First-principles data

* LaPt3Si [P4mm, no. 99]: r2SCAN ratio of absorption cross-section to particle volume for a small sphere suspended in water at wavelengths of 400 to 700 nm 17 μm²/μm³, ratio of absorption cross-section to particle volume for a small sphere suspended in water at wavelengths of 700 to 1350 nm 4.5 μm²/μm³
* Mg8AgAu2 [C2/m, no. 12]: r2SCAN ratio of absorption cross-section to particle volume for a small sphere suspended in water at wavelengths of 400 to 700 nm 10 μm²/μm³, ratio of absorption cross-section to particle volume for a small sphere suspended in water at wavelengths of 700 to 1350 nm 2.1 μm²/μm³
* ScPd8Ga2 [C2/m]: r2SCAN ratio of absorption cross-section to particle volume for a small sphere suspended in water at wavelengths of 400 to 700 nm 17 μm²/μm³, ratio of absorption cross-section to particle volume for a small sphere suspended in water at wavelengths of 700 to 1350 nm 5.1 μm²/μm³
* Sc5HfP6 [C2/m, no. 12]: r2SCAN ratio of absorption cross-section to particle volume for a small sphere suspended in water at wavelengths of 400 to 700 nm 12 μm²/μm³, ratio of absorption cross-section to particle volume for a small sphere suspended in water at wavelengths of 700 to 1350 nm 6.2 μm²/μm³
* Rh4PtZn2Sn [P4/mmm, no. 123]: r2SCAN ratio of absorption cross-section to particle volume for a small sphere suspended in water at wavelengths of 400 to 700 nm 14 μm²/μm³, ratio of absorption cross-section to particle volume for a small sphere suspended in water at wavelengths of 700 to 1350 nm 3.6 μm²/μm³
* Pd8In2P [Immm, no. 71]: r2SCAN ratio of absorption cross-section to particle volume for a small sphere suspended in water at wavelengths of 400 to 700 nm 21 μm²/μm³, ratio of absorption cross-section to particle volume for a small sphere suspended in water at wavelengths of 700 to 1350 nm 5.1 μm²/μm³
* HfNi5Sb [P4/mmm, no. 123]: r2SCAN ratio of absorption cross-section to particle volume for a small sphere suspended in water at wavelengths of 400 to 700 nm 13 μm²/μm³, ratio of absorption cross-section to particle volume for a small sphere suspended in water at wavelengths of 700 to 1350 nm 3.1 μm²/μm³
* Li6Ir2Ga [R-3m]: r2SCAN ratio of absorption cross-section to particle volume for a small sphere suspended in water at wavelengths of 400 to 700 nm 16 μm²/μm³, ratio of absorption cross-section to particle volume for a small sphere suspended in water at wavelengths of 700 to 1350 nm 3.9 μm²/μm³
* La8Ag2Ga [C2/m, no. 12]: r2SCAN ratio of absorption cross-section to particle volume for a small sphere suspended in water at wavelengths of 400 to 700 nm 18 μm²/μm³, ratio of absorption cross-section to particle volume for a small sphere suspended in water at wavelengths of 700 to 1350 nm 3.9 μm²/μm³
* Hf2V3Ni [R-3m, no. 166]: r2SCAN ratio of absorption cross-section to particle volume for a small sphere suspended in water at wavelengths of 400 to 700 nm 14 μm²/μm³, ratio of absorption cross-section to particle volume for a small sphere suspended in water at wavelengths of 700 to 1350 nm 3.5 μm²/μm³
* Sr2Mg3 [Cmce, no. 64]: r2SCAN ratio of absorption cross-section to particle volume for a small sphere suspended in water at wavelengths of 400 to 700 nm 43 μm²/μm³, ratio of absorption cross-section to particle volume for a small sphere suspended in water at wavelengths of 700 to 1350 nm 3.9 μm²/μm³
* Ba3Gd2O7 [I4/mmm, no. 139]: r2SCAN ratio of absorption cross-section to particle volume for a small sphere suspended in water at wavelengths of 400 to 700 nm 16 μm²/μm³, ratio of absorption cross-section to particle volume for a small sphere suspended in water at wavelengths of 700 to 1350 nm 27 μm²/μm³
* ScPtGa5 [P4/mmm, no. 123]: r2SCAN ratio of absorption cross-section to particle volume for a small sphere suspended in water at wavelengths of 400 to 700 nm 13 μm²/μm³, ratio of absorption cross-section to particle volume for a small sphere suspended in water at wavelengths of 700 to 1350 nm 5.2 μm²/μm³
* ZrPt9Zn2 [P4/mmm]: r2SCAN ratio of absorption cross-section to particle volume for a small sphere suspended in water at wavelengths of 400 to 700 nm 9.5 μm²/μm³, ratio of absorption cross-section to particle volume for a small sphere suspended in water at wavelengths of 700 to 1350 nm 4.8 μm²/μm³
* NbPd2Pt [I4/mmm, no. 139]: r2SCAN ratio of absorption cross-section to particle volume for a small sphere suspended in water at wavelengths of 400 to 700 nm 5.9 μm²/μm³, ratio of absorption cross-section to particle volume for a small sphere suspended in water at wavelengths of 700 to 1350 nm 3.4 μm²/μm³
* IrCuGa [P-6m2, no. 187]: r2SCAN ratio of absorption cross-section to particle volume for a small sphere suspended in water at wavelengths of 400 to 700 nm 21 μm²/μm³, ratio of absorption cross-section to particle volume for a small sphere suspended in water at wavelengths of 700 to 1350 nm 6.2 μm²/μm³